orthorhombic Mg2AlSbN4 [No. 31], -0.75% [001] uniaxial strain
functional: HSE06
longest Mg–X distance (X = first-shell neighbor): 2.102 Å
mean lateral strain ε_lat: 0.175 %

Mg2Zn3O5 [Imm2], -1.5% biaxial strain in the (001) plane
functional: r²SCAN
longest Mg–X distance (X = first-shell neighbor): 1.960 Å
lattice strain perpendicular to the (001) planes: 2.218 %

orthorhombic PbMg2Se2Te [No. 71], +0.75% [001] uniaxial strain
functional: HSE06
longest Mg–X distance (X = first-shell neighbor): 3.055 Å
mean lateral strain ε_lat: -0.185 %

monoclinic Sr2CaMgCu4Sb4 [No. 12], (001) plane strained biaxially by -1%
functional: r²SCAN
longest Mg–X distance (X = first-shell neighbor): 3.208 Å
lattice strain perpendicular to the (001) planes: 0.578 %

monoclinic MgCd3Zn2Se6 [No. 8], (001) plane strained biaxially by -1.5%
functional: r²SCAN
longest Mg–X distance (X = first-shell neighbor): 2.628 Å
lattice strain perpendicular to the (001) planes: 1.690 %

Mg2Hf2SbAs [Cmcm], +1% biaxial strain in the (001) plane
functional: r²SCAN
longest Mg–X distance (X = first-shell neighbor): 3.276 Å
lattice strain perpendicular to the (001) planes: -0.379 %

MgZnGa2Al2O8 [Imm2], -0.5% biaxial strain in the (001) plane
functional: HSE06
longest Mg–X distance (X = first-shell neighbor): 1.965 Å
lattice strain perpendicular to the (001) planes: 0.562 %

β-magnesium molybdate [No. 12], (001) plane strained biaxially by -1.5%
functional: HSE06
longest Mg–X distance (X = first-shell neighbor): 2.171 Å
lattice strain perpendicular to the (001) planes: 0.947 %

orthorhombic MgHgZn2Te4 [No. 38]
functional: HSE06
longest Mg–X distance (X = first-shell neighbor): 2.787 Å

orthorhombic Mg2Au2Ga [No. 71], (010) plane strained biaxially by +1%
functional: r²SCAN
longest Mg–X distance (X = first-shell neighbor): 3.631 Å
lattice strain perpendicular to the (010) planes: -0.916 %

orthorhombic Ba2MgBi2 [No. 36], -0.8% [010] uniaxial strain
functional: r²SCAN
longest Mg–X distance (X = first-shell neighbor): 3.139 Å
mean lateral strain ε_lat: 0.255 %

Cu2MgCl4 [Aem2], at 1 GPa
functional: PBEsol
longest Mg–X distance (X = first-shell neighbor): 2.360 Å
relative volume change: -4.081 %

Ba2Mg2Sb3 [C2/m], -0.5% uniaxial strain along [001]
functional: HSE06
longest Mg–X distance (X = first-shell neighbor): 2.995 Å
mean lateral strain ε_lat: 0.110 %

orthorhombic MgLaLuO4 [No. 39]
functional: r²SCAN
longest Mg–X distance (X = first-shell neighbor): 2.062 Å

orthorhombic Ba3Sr5Mg [No. 44], (010) plane strained biaxially by +1.5%
functional: r²SCAN
longest Mg–X distance (X = first-shell neighbor): 3.981 Å
lattice strain perpendicular to the (010) planes: -1.375 %

MgZr4N5 [Immm]
functional: r²SCAN
longest Mg–X distance (X = first-shell neighbor): 2.272 Å